First-principles data

r2SCAN+rVV10, for the best-conducting or the mean polarisation predicts that HgSiN (P-3m1, no. 164) (wavelength: 633, thickness: 10) has an energy ħω_pl of the lowest plasma resonance (highest-conductivity or mean polarisation) of 4.29 eV.